First-principles data

Crystal; Symmetry; Method; Density [g/cm³]; Energy above competing phases [meV/atom]; Cohesive energy [eV/atom]
Li3B2Cl9; P21; r2SCAN+rVV10; 1.81; 41; 3.63